Relaxed structures from a DFT study of an adatom of Te on free-standing monolayer 2H-WSe2

They can include metastable forms and reference structures, such as a clean host or a free molecule. Learned potentials proposed many of the starting structures, and made any amorphous part.

A slab (Se72TeW36, charge +1, net moment 1 μB), relaxed in rev-vdW-DF2:
109
Lattice="19.8263 0 0 -9.9132 17.1701 0 0 0 19" pbc="T T F"
Se -0.004 1.919 6.616
Se 3.307 1.923 6.614
Se 6.612 1.911 6.624
Se 9.916 1.908 6.626
Se 13.215 1.909 6.626
Se 16.52 1.911 6.627
Se -1.656 4.773 6.628
Se 1.652 4.769 6.636
Se 4.959 4.773 6.628
Se 8.262 4.772 6.627
Se 11.566 4.771 6.625
Se 14.869 4.771 6.627
Se -3.303 7.632 6.63
Se 0.001 7.63 6.632
Se 3.303 7.631 6.631
Se 6.609 7.632 6.629
Se 9.914 7.629 6.627
Se 13.217 7.63 6.627
Se -4.954 10.487 6.627
Se -1.653 10.492 6.631
Se 1.652 10.493 6.632
Se 4.956 10.491 6.63
Se 8.258 10.488 6.627
Se 11.566 10.491 6.631
Se -6.603 13.344 6.615
Se 9.906 13.342 6.612
Se -3.306 13.354 6.635
Se 0.001 13.352 6.629
Se 3.302 13.353 6.629
Se 6.611 13.355 6.634
Se -4.941 16.211 6.611
Se -1.649 16.216 6.627
Se 1.653 16.216 6.627
Se 4.952 16.215 6.626
Se 8.245 16.214 6.61
Se -8.26 16.217 6.666
W 3.361 0.029 8.297
W 6.609 0.001 8.306
W 9.915 0 8.309
W 13.217 0.002 8.309
W 19.771 0.024 8.299
W -1.65 2.867 8.308
W 1.651 2.852 8.314
W 4.957 2.863 8.307
W 8.264 2.863 8.307
W 11.565 2.865 8.309
W 14.867 2.862 8.308
W -3.307 5.725 8.311
W -0.004 5.721 8.314
W 3.308 5.724 8.314
W 6.61 5.725 8.311
W 9.915 5.722 8.309
W 13.217 5.723 8.31
W -1.651 8.585 8.314
W 1.652 8.586 8.314
W 4.956 8.583 8.313
W 8.263 8.583 8.311
W 11.565 8.583 8.31
W 14.869 8.582 8.312
W -6.6 11.447 8.309
W -3.308 11.444 8.313
W -0.001 11.446 8.314
W 3.306 11.447 8.313
W 6.609 11.443 8.311
W 9.906 11.447 8.309
W -4.968 14.313 8.312
W -1.648 14.309 8.312
W 1.651 14.31 8.312
W 4.952 14.309 8.31
W 8.275 14.316 8.309
W 11.562 14.252 8.301
W 6.607 17.168 8.307
Se -8.254 16.228 9.889
Se -0.008 1.911 10
Se 3.312 1.913 10
Se 6.613 1.91 9.99
Se 9.915 1.908 9.991
Se 13.215 1.909 9.992
Se 16.52 1.91 9.989
Se -1.657 4.77 9.995
Se 1.653 4.767 9.993
Se 4.961 4.769 9.993
Se 8.262 4.769 9.991
Se 11.566 4.77 9.993
Se 14.868 4.769 9.993
Se -3.305 7.631 9.995
Se 0 7.63 9.997
Se 3.304 7.631 9.997
Se 6.61 7.631 9.994
Se 9.914 7.628 9.993
Se 13.216 7.629 9.993
Se -4.956 10.488 9.996
Se -1.654 10.493 9.996
Se 1.653 10.494 9.996
Se 4.958 10.492 9.996
Se 8.26 10.489 9.994
Se 11.566 10.491 9.988
Se -6.609 13.346 10
Se 9.911 13.345 10
Se -3.307 13.357 9.991
Se 0.001 13.354 9.996
Se 3.303 13.355 9.995
Se 6.613 13.358 9.987
Se -4.946 16.219 9.999
Se -1.651 16.219 9.991
Se 1.653 16.218 9.993
Se 4.954 16.217 9.991
Se 8.25 16.219 9.999
Te -8.219 16.29 12.39

A slab (Se162TeW81, charge +1, net moment 1 μB), relaxed in r2SCAN+rVV10:
244
Lattice="29.6926 0 0 -14.8463 25.7145 0 0 0 19" pbc="T T F"
Se -0.004 1.917 6.641
Se 3.302 1.919 6.64
Se -11.54 21.895 6.64
Se 14.839 21.893 6.638
Se -9.882 24.758 6.637
Se 13.182 24.76 6.636
Se 6.602 1.908 6.651
Se 9.901 1.906 6.652
Se 13.198 1.905 6.654
Se 16.496 1.906 6.654
Se 19.794 1.905 6.653
Se 23.09 1.907 6.651
Se 26.391 1.908 6.653
Se -1.653 4.767 6.653
Se 1.649 4.763 6.66
Se 4.952 4.767 6.653
Se 8.25 4.765 6.653
Se 11.55 4.764 6.653
Se 14.847 4.762 6.654
Se 18.144 4.763 6.654
Se 21.443 4.764 6.653
Se 24.742 4.765 6.653
Se -3.3 7.623 6.656
Se 0 7.62 6.658
Se 3.298 7.62 6.657
Se 6.6 7.623 6.655
Se 9.899 7.62 6.655
Se 13.197 7.62 6.655
Se 16.497 7.62 6.655
Se 19.795 7.62 6.655
Se 23.093 7.621 6.655
Se -4.948 10.477 6.657
Se -1.65 10.477 6.659
Se 1.65 10.477 6.659
Se 4.949 10.476 6.658
Se 8.247 10.477 6.656
Se 11.548 10.477 6.655
Se 14.847 10.476 6.655
Se 18.145 10.476 6.656
Se 21.445 10.477 6.656
Se -6.598 13.333 6.658
Se -3.298 13.334 6.659
Se 0 13.333 6.66
Se 3.298 13.333 6.659
Se 6.598 13.334 6.658
Se 9.897 13.332 6.656
Se 13.196 13.332 6.655
Se 16.497 13.332 6.655
Se 19.796 13.332 6.656
Se -8.246 16.189 6.656
Se -4.948 16.19 6.658
Se -1.65 16.19 6.659
Se 1.65 16.191 6.659
Se 4.949 16.19 6.658
Se 8.247 16.19 6.656
Se 11.546 16.189 6.655
Se 14.846 16.187 6.653
Se 18.146 16.187 6.654
Se -9.894 19.041 6.652
Se -6.598 19.047 6.656
Se -3.298 19.048 6.658
Se 0 19.047 6.658
Se 3.298 19.047 6.658
Se 6.598 19.048 6.656
Se 9.897 19.046 6.654
Se 13.194 19.042 6.651
Se 16.497 19.045 6.655
Se -8.248 21.904 6.659
Se -4.947 21.903 6.655
Se -1.65 21.904 6.656
Se 1.65 21.905 6.656
Se 4.948 21.904 6.655
Se 8.246 21.904 6.653
Se 11.548 21.905 6.657
Se -13.196 24.763 6.69
Se -6.593 24.762 6.652
Se -3.296 24.762 6.654
Se 0.001 24.761 6.655
Se 3.298 24.762 6.654
Se 6.596 24.762 6.653
Se 9.892 24.762 6.651
W 3.352 0.027 8.307
W 6.6 -0.001 8.314
W 9.9 0.001 8.318
W 13.199 0.001 8.32
W 16.496 0.001 8.32
W 19.794 0 8.319
W 23.092 0.002 8.317
W 29.641 0.024 8.308
W 1.649 2.849 8.32
W -1.648 2.863 8.316
W 4.949 2.86 8.315
W 8.251 2.859 8.316
W 11.548 2.859 8.318
W 14.847 2.857 8.319
W 18.146 2.858 8.319
W 21.443 2.859 8.318
W 24.74 2.859 8.317
W -3.302 5.717 8.32
W -0.004 5.713 8.322
W 3.303 5.715 8.321
W 6.6 5.717 8.319
W 9.899 5.715 8.319
W 13.198 5.715 8.319
W 16.496 5.716 8.32
W 19.794 5.714 8.32
W 23.093 5.715 8.319
W -4.95 8.572 8.322
W -1.649 8.571 8.323
W 1.649 8.572 8.323
W 4.949 8.57 8.322
W 8.25 8.572 8.321
W 11.548 8.573 8.32
W 14.846 8.571 8.32
W 18.146 8.571 8.321
W 21.444 8.573 8.321
W -6.598 11.428 8.323
W -3.3 11.429 8.324
W 0 11.427 8.325
W 3.3 11.428 8.324
W 6.598 11.429 8.323
W 9.898 11.428 8.322
W 13.198 11.428 8.321
W 16.496 11.429 8.321
W 19.795 11.427 8.321
W -8.248 14.285 8.322
W -4.949 14.285 8.324
W -1.649 14.286 8.325
W 1.649 14.286 8.325
W 4.949 14.285 8.324
W 8.249 14.286 8.322
W 11.547 14.285 8.321
W 14.846 14.284 8.32
W 18.146 14.284 8.321
W -9.898 17.14 8.32
W -6.597 17.143 8.323
W -3.3 17.144 8.324
W 0 17.142 8.324
W 3.3 17.143 8.324
W 6.598 17.144 8.322
W 9.897 17.142 8.321
W 13.198 17.14 8.319
W 16.496 17.14 8.318
W -11.539 20 8.317
W -8.25 19.997 8.32
W -4.95 20 8.322
W -1.649 20 8.323
W 1.649 20.001 8.323
W 4.949 20 8.322
W 8.249 20.001 8.32
W 11.548 19.996 8.318
W 14.839 20 8.316
W 16.493 22.803 8.309
W -9.907 22.862 8.318
W -6.595 22.859 8.319
W -3.3 22.859 8.321
W 0 22.857 8.321
W 3.3 22.858 8.321
W 6.598 22.858 8.319
W 9.893 22.859 8.317
W 13.208 22.864 8.316
W 11.545 25.711 8.314
Se -13.192 24.77 9.888
Se -0.008 1.908 9.989
Se 3.307 1.91 9.989
Se 6.602 1.907 9.98
Se 9.9 1.906 9.983
Se 13.197 1.906 9.984
Se 16.496 1.906 9.985
Se 19.795 1.905 9.984
Se 23.092 1.906 9.983
Se 26.391 1.906 9.979
Se -1.654 4.763 9.986
Se 1.65 4.759 9.984
Se 4.953 4.762 9.984
Se 8.25 4.762 9.983
Se 11.549 4.763 9.985
Se 14.847 4.762 9.985
Se 18.144 4.762 9.985
Se 21.444 4.763 9.985
Se 24.742 4.762 9.984
Se -3.301 7.62 9.987
Se 0 7.617 9.988
Se 3.299 7.618 9.988
Se 6.601 7.62 9.987
Se 9.899 7.618 9.985
Se 13.197 7.619 9.985
Se 16.496 7.62 9.986
Se 19.795 7.618 9.986
Se 23.092 7.619 9.986
Se -4.949 10.476 9.988
Se -1.651 10.476 9.989
Se 1.65 10.476 9.989
Se 4.95 10.475 9.988
Se 8.248 10.476 9.987
Se 11.548 10.477 9.986
Se 14.847 10.475 9.986
Se 18.144 10.476 9.986
Se 21.444 10.476 9.987
Se -6.6 13.333 9.988
Se -3.299 13.334 9.99
Se 0 13.333 9.99
Se 3.299 13.333 9.99
Se 6.6 13.334 9.988
Se 9.898 13.332 9.987
Se 13.197 13.333 9.986
Se 16.496 13.333 9.986
Se 19.795 13.332 9.987
Se -8.248 16.19 9.987
Se -4.949 16.19 9.989
Se -1.651 16.191 9.99
Se 1.65 16.192 9.99
Se 4.95 16.19 9.988
Se 8.248 16.191 9.987
Se 11.547 16.19 9.985
Se 14.847 16.188 9.985
Se 18.144 16.189 9.985
Se -9.897 19.043 9.986
Se -6.6 19.048 9.987
Se -3.299 19.049 9.988
Se 0 19.048 9.989
Se 3.299 19.049 9.988
Se 6.6 19.049 9.986
Se 9.899 19.048 9.986
Se 13.195 19.044 9.984
Se 16.496 19.047 9.979
Se -11.547 21.897 9.989
Se -8.251 21.907 9.981
Se -4.949 21.905 9.987
Se -1.651 21.906 9.987
Se 1.65 21.907 9.987
Se 4.95 21.906 9.986
Se 8.248 21.906 9.985
Se 11.551 21.908 9.978
Se 14.844 21.896 9.989
Se -9.887 24.765 9.989
Se -6.596 24.765 9.982
Se -3.297 24.764 9.985
Se 0.001 24.763 9.986
Se 3.298 24.763 9.985
Se 6.598 24.764 9.984
Se 9.894 24.763 9.982
Se 13.186 24.764 9.988
Te -13.176 24.801 12.364

A slab (Se72TeW36), relaxed in rev-vdW-DF2:
109
Lattice="19.8263 0 0 -9.9132 17.1701 0 0 0 19" pbc="T T F"
Se -0.004 1.922 6.61
Se 3.308 1.922 6.611
Se 6.609 1.908 6.63
Se 9.914 1.908 6.628
Se 13.216 1.908 6.628
Se 16.521 1.908 6.629
Se -1.653 4.774 6.627
Se 1.652 4.77 6.634
Se 4.958 4.774 6.628
Se 8.261 4.77 6.628
Se 11.565 4.769 6.629
Se 14.869 4.77 6.628
Se -3.303 7.632 6.631
Se 0.001 7.632 6.632
Se 3.304 7.632 6.632
Se 6.607 7.632 6.631
Se 9.913 7.631 6.628
Se 13.218 7.631 6.628
Se -4.953 10.489 6.628
Se -1.651 10.493 6.632
Se 1.652 10.493 6.634
Se 4.955 10.493 6.632
Se 8.258 10.489 6.628
Se 11.565 10.493 6.63
Se -6.599 13.344 6.611
Se 9.903 13.344 6.611
Se -3.305 13.355 6.634
Se 0 13.353 6.632
Se 3.304 13.353 6.632
Se 6.609 13.354 6.634
Se -4.943 16.212 6.611
Se -1.648 16.215 6.628
Se 1.652 16.215 6.631
Se 4.952 16.215 6.627
Se 8.247 16.213 6.61
Se -8.261 16.216 6.66
W 3.352 0.027 8.295
W 9.913 0.001 8.311
W 13.217 0.001 8.31
W 19.779 0.027 8.294
W -1.647 2.866 8.306
W 1.652 2.85 8.307
W 4.951 2.866 8.307
W 8.262 2.863 8.309
W 11.565 2.861 8.31
W 14.868 2.863 8.308
W -3.306 5.723 8.31
W -0.003 5.724 8.312
W 3.307 5.724 8.312
W 6.61 5.723 8.311
W 9.913 5.724 8.31
W 13.218 5.724 8.31
W -4.957 8.584 8.311
W -1.651 8.586 8.313
W 1.652 8.584 8.314
W 4.956 8.586 8.314
W 8.262 8.584 8.311
W 11.565 8.583 8.309
W -6.602 11.449 8.307
W -3.305 11.444 8.312
W -0.001 11.447 8.315
W 3.305 11.447 8.314
W 6.61 11.444 8.312
W 9.907 11.449 8.307
W -4.967 14.314 8.307
W -1.65 14.311 8.312
W 1.652 14.307 8.313
W 4.954 14.311 8.312
W 8.271 14.314 8.306
W 11.565 14.254 8.295
W -3.303 17.163 8.307
W 6.607 17.163 8.306
Se -8.262 16.217 9.896
Se -0.005 1.909 9.995
Se 3.309 1.909 9.996
Se 6.608 1.907 9.986
Se 9.913 1.909 9.992
Se 13.218 1.909 9.991
Se 16.523 1.907 9.985
Se -1.654 4.769 9.992
Se 1.652 4.763 9.988
Se 4.958 4.769 9.993
Se 8.262 4.769 9.992
Se 11.565 4.769 9.991
Se 14.869 4.769 9.991
Se -3.305 7.63 9.992
Se 0 7.63 9.995
Se 3.305 7.63 9.996
Se 6.61 7.631 9.993
Se 9.914 7.631 9.992
Se 13.217 7.631 9.992
Se -4.957 10.491 9.992
Se -1.653 10.493 9.995
Se 1.652 10.493 9.995
Se 4.958 10.493 9.996
Se 8.262 10.492 9.993
Se 11.565 10.494 9.986
Se -6.61 13.35 9.996
Se -3.311 13.358 9.988
Se -0.001 13.355 9.995
Se 3.306 13.355 9.995
Se 6.615 13.358 9.988
Se 9.915 13.35 9.995
Se -4.953 16.22 9.996
Se -1.651 16.218 9.993
Se 1.652 16.217 9.992
Se 4.956 16.218 9.992
Se 8.257 16.22 9.995
Te -8.266 16.218 12.39

A slab (Se162TeW81), relaxed in r2SCAN+rVV10:
244
Lattice="29.6926 0 0 -14.8463 25.7145 0 0 0 19" pbc="T T F"
Se -0.003 1.918 6.635
Se 3.303 1.918 6.636
Se -1.651 4.767 6.65
Se -11.538 21.896 6.636
Se 14.837 21.896 6.636
Se -9.885 24.759 6.636
Se 9.893 24.761 6.65
Se 13.184 24.759 6.635
Se 6.598 1.905 6.652
Se 9.898 1.905 6.651
Se 13.197 1.905 6.653
Se 16.496 1.905 6.653
Se 19.795 1.905 6.653
Se 23.093 1.905 6.651
Se 26.393 1.905 6.651
Se 1.65 4.762 6.656
Se 4.95 4.766 6.65
Se 8.248 4.762 6.651
Se 11.547 4.762 6.653
Se 14.846 4.762 6.653
Se 18.145 4.762 6.653
Se 21.445 4.762 6.652
Se 24.744 4.763 6.651
Se -3.299 7.62 6.653
Se 0 7.62 6.653
Se 3.299 7.62 6.653
Se 6.598 7.619 6.653
Se 9.898 7.619 6.653
Se 13.197 7.619 6.653
Se 16.496 7.619 6.653
Se 19.795 7.619 6.653
Se 23.094 7.619 6.653
Se -4.949 10.476 6.653
Se -1.65 10.476 6.653
Se 1.65 10.476 6.653
Se 4.949 10.476 6.653
Se 8.248 10.476 6.653
Se 11.547 10.476 6.653
Se 14.846 10.476 6.653
Se 18.145 10.476 6.653
Se 21.445 10.476 6.653
Se -6.598 13.334 6.653
Se -3.299 13.334 6.653
Se 0 13.334 6.653
Se 3.299 13.334 6.653
Se 6.598 13.334 6.653
Se 9.897 13.334 6.653
Se 13.197 13.334 6.653
Se 16.496 13.334 6.653
Se 19.795 13.334 6.653
Se -8.248 16.191 6.653
Se -4.949 16.191 6.653
Se -1.65 16.191 6.653
Se 1.65 16.191 6.653
Se 4.949 16.191 6.653
Se 8.248 16.191 6.653
Se 11.546 16.191 6.653
Se 14.846 16.19 6.651
Se 18.146 16.19 6.651
Se -9.894 19.045 6.65
Se -6.598 19.048 6.653
Se -3.299 19.048 6.653
Se 0 19.048 6.653
Se 3.299 19.048 6.653
Se 6.598 19.048 6.653
Se 9.897 19.048 6.653
Se 13.193 19.045 6.65
Se 16.496 19.048 6.652
Se -8.248 21.905 6.656
Se -4.949 21.904 6.653
Se -1.65 21.905 6.653
Se 1.65 21.905 6.653
Se 4.949 21.905 6.653
Se 8.247 21.904 6.653
Se 11.547 21.905 6.656
Se -13.197 24.762 6.683
Se -6.594 24.761 6.65
Se -3.299 24.762 6.653
Se 0 24.762 6.653
Se 3.299 24.762 6.653
Se 6.598 24.761 6.653
W 3.344 0.026 8.304
W 9.898 0.001 8.317
W 13.197 0 8.317
W 16.496 0 8.317
W 19.795 0 8.317
W 23.094 0.001 8.316
W 29.648 0.026 8.303
W 1.649 2.847 8.314
W -1.645 2.862 8.313
W 4.944 2.862 8.314
W 8.249 2.858 8.315
W 11.547 2.857 8.317
W 14.846 2.857 8.317
W 18.146 2.857 8.317
W 21.445 2.857 8.317
W 24.742 2.858 8.315
W -3.3 5.714 8.316
W -0.003 5.715 8.318
W 3.302 5.715 8.318
W 6.599 5.714 8.317
W 9.898 5.714 8.317
W 13.197 5.714 8.317
W 16.496 5.714 8.317
W 19.795 5.714 8.317
W 23.094 5.714 8.317
W -4.949 8.572 8.317
W -1.649 8.572 8.318
W 1.65 8.571 8.319
W 4.949 8.572 8.317
W 8.248 8.572 8.317
W 11.547 8.572 8.317
W 14.846 8.572 8.317
W 18.145 8.572 8.317
W 21.445 8.572 8.317
W -6.598 11.429 8.317
W -3.299 11.429 8.317
W 0 11.429 8.317
W 3.299 11.429 8.317
W 6.598 11.429 8.317
W 9.897 11.429 8.317
W 13.197 11.429 8.317
W 16.496 11.429 8.317
W 19.795 11.429 8.317
W -8.248 14.286 8.317
W -4.949 14.286 8.317
W -1.65 14.286 8.317
W 1.65 14.286 8.317
W 4.949 14.286 8.317
W 8.248 14.286 8.317
W 11.547 14.286 8.317
W 14.846 14.286 8.317
W 18.145 14.286 8.317
W -9.898 17.142 8.317
W -6.598 17.143 8.317
W -3.299 17.143 8.317
W 0 17.143 8.317
W 3.299 17.143 8.317
W 6.598 17.143 8.317
W 9.897 17.143 8.318
W 13.197 17.142 8.317
W 16.496 17.141 8.315
W -11.541 20.002 8.314
W -8.249 19.997 8.318
W -4.949 20 8.319
W -1.65 20 8.317
W 1.65 20 8.317
W 4.949 20 8.317
W 8.248 20 8.319
W 11.548 19.997 8.318
W 14.84 20.002 8.313
W 16.496 22.806 8.304
W -9.906 22.862 8.314
W -6.596 22.859 8.318
W -3.299 22.857 8.317
W 0 22.857 8.317
W 3.299 22.857 8.317
W 6.598 22.857 8.318
W 9.895 22.859 8.318
W 13.205 22.863 8.314
W -8.246 25.708 8.314
W 11.545 25.708 8.313
Se -13.198 24.762 9.896
Se -0.006 1.907 9.985
Se 3.304 1.907 9.986
Se 6.598 1.904 9.977
Se 9.897 1.905 9.982
Se 13.197 1.905 9.982
Se 16.496 1.905 9.982
Se 19.795 1.905 9.982
Se 23.094 1.905 9.981
Se 26.394 1.904 9.976
Se -1.651 4.763 9.982
Se 1.649 4.757 9.979
Se 4.95 4.763 9.983
Se 8.248 4.761 9.982
Se 11.547 4.762 9.982
Se 14.846 4.762 9.982
Se 18.145 4.762 9.982
Se 21.445 4.762 9.982
Se 24.743 4.761 9.981
Se -3.3 7.619 9.982
Se 0 7.618 9.984
Se 3.299 7.619 9.984
Se 6.598 7.619 9.982
Se 9.898 7.619 9.982
Se 13.197 7.619 9.982
Se 16.496 7.619 9.982
Se 19.795 7.619 9.982
Se 23.094 7.619 9.982
Se -4.949 10.476 9.982
Se -1.65 10.476 9.982
Se 1.65 10.476 9.982
Se 4.949 10.476 9.982
Se 8.248 10.476 9.982
Se 11.547 10.476 9.982
Se 14.846 10.476 9.982
Se 18.145 10.476 9.982
Se 21.445 10.476 9.982
Se -6.598 13.334 9.982
Se -3.299 13.334 9.982
Se 0 13.334 9.982
Se 3.299 13.334 9.982
Se 6.598 13.334 9.982
Se 9.897 13.334 9.982
Se 13.197 13.334 9.982
Se 16.496 13.334 9.982
Se 19.795 13.334 9.982
Se -8.248 16.191 9.982
Se -4.949 16.191 9.982
Se -1.65 16.191 9.982
Se 1.65 16.191 9.982
Se 4.949 16.191 9.982
Se 8.248 16.191 9.982
Se 11.547 16.19 9.982
Se 14.847 16.19 9.982
Se 18.145 16.19 9.982
Se -9.898 19.046 9.983
Se -6.599 19.048 9.984
Se -3.299 19.048 9.982
Se 0 19.048 9.982
Se 3.299 19.048 9.982
Se 6.598 19.048 9.983
Se 9.898 19.048 9.984
Se 13.197 19.046 9.983
Se 16.496 19.049 9.977
Se -11.548 21.9 9.986
Se -8.253 21.908 9.979
Se -4.949 21.905 9.984
Se -1.65 21.905 9.982
Se 1.65 21.905 9.982
Se 4.949 21.905 9.982
Se 8.248 21.905 9.984
Se 11.552 21.908 9.978
Se 14.847 21.9 9.986
Se -9.893 24.766 9.986
Se -6.597 24.763 9.983
Se -3.299 24.762 9.982
Se 0 24.762 9.982
Se 3.299 24.762 9.982
Se 6.598 24.763 9.982
Se 9.896 24.763 9.982
Se 13.192 24.766 9.985
Te -13.201 24.764 12.365

A slab (Se72TeW36, charge -1, net moment 1 μB), relaxed in rev-vdW-DF2:
109
Lattice="19.8263 0 0 -9.9132 17.1701 0 0 0 19" pbc="T T F"
Se -0.001 1.904 6.496
Se 3.301 1.905 6.499
Se 6.608 1.906 6.501
Se 9.913 1.907 6.502
Se 13.219 1.907 6.502
Se 16.522 1.906 6.496
Se -1.651 4.765 6.505
Se 1.65 4.768 6.502
Se 4.955 4.77 6.501
Se 8.261 4.77 6.502
Se 11.567 4.77 6.502
Se 14.872 4.77 6.502
Se -3.303 7.631 6.505
Se 0 7.631 6.505
Se 3.303 7.632 6.504
Se 6.607 7.633 6.501
Se 9.914 7.633 6.501
Se 13.22 7.632 6.504
Se -4.957 10.495 6.505
Se -1.652 10.493 6.507
Se 1.652 10.493 6.505
Se 4.957 10.496 6.502
Se 8.261 10.497 6.5
Se 11.568 10.494 6.499
Se -6.616 13.358 6.508
Se -3.306 13.353 6.505
Se 0.001 13.354 6.505
Se 3.309 13.356 6.505
Se 6.612 13.357 6.496
Se 9.915 13.359 6.49
Se -8.264 16.212 6.49
Se -4.957 16.213 6.499
Se -1.652 16.214 6.504
Se 1.652 16.214 6.502
Se 4.958 16.217 6.496
Se 8.267 16.213 6.487
W 6.607 -0.001 8.181
W 9.914 -0.001 8.183
W 13.217 -0.002 8.181
W 1.648 2.858 8.18
W 4.955 2.861 8.179
W 8.26 2.861 8.181
W 11.566 2.862 8.182
W 14.871 2.863 8.181
W 18.174 2.852 8.182
W -3.304 5.722 8.185
W 0 5.723 8.184
W 3.303 5.722 8.182
W 6.607 5.724 8.181
W 9.914 5.724 8.181
W 13.219 5.723 8.183
W -4.955 8.586 8.185
W -1.652 8.585 8.186
W 1.651 8.586 8.185
W 4.957 8.587 8.182
W 8.261 8.587 8.179
W 11.566 8.587 8.181
W -3.304 11.447 8.187
W 0.001 11.446 8.186
W 3.305 11.447 8.184
W 13.215 11.447 8.184
W 6.61 11.452 8.181
W 9.917 11.455 8.174
W -4.958 14.311 8.184
W -1.653 14.307 8.185
W 1.654 14.309 8.185
W 4.965 14.313 8.182
W 8.271 14.309 8.177
W 11.551 14.317 8.186
W -9.909 17.161 8.177
W -6.613 17.163 8.173
W 6.614 17.167 8.168
Se -0.001 1.894 9.868
Se 3.301 1.9 9.859
Se 6.606 1.907 9.861
Se 9.913 1.908 9.863
Se 13.22 1.906 9.861
Se 16.524 1.898 9.864
Se -1.651 4.76 9.863
Se 1.651 4.763 9.863
Se 4.955 4.767 9.862
Se 8.26 4.77 9.861
Se 11.565 4.769 9.863
Se 14.871 4.766 9.865
Se -3.304 7.629 9.866
Se 0 7.629 9.867
Se 3.306 7.63 9.863
Se 6.61 7.633 9.862
Se 9.912 7.634 9.861
Se 13.216 7.632 9.863
Se -4.96 10.495 9.866
Se -1.652 10.493 9.867
Se 1.654 10.493 9.867
Se 4.961 10.497 9.863
Se 8.266 10.5 9.859
Se 11.56 10.499 9.863
Se -6.619 13.36 9.864
Se -3.308 13.356 9.866
Se 0.002 13.355 9.866
Se 3.313 13.358 9.863
Se 6.62 13.362 9.868
Se 9.904 13.366 9.882
Se -8.275 16.219 9.882
Se -4.964 16.218 9.863
Se -1.654 16.217 9.863
Se 1.656 16.216 9.865
Se 4.966 16.22 9.864
Se 8.286 16.202 9.886
Te 9.078 15.754 12.513
